Computed values

vdW-DF2 run on trigonal Ga2InAlO6 (space group P31) (remark: doubtful: it includes the strain energy of another functional's geometry) finished: energy of mixing from InGaO3 and AlGaO3 in the P61 structure = 23.45 meV/atom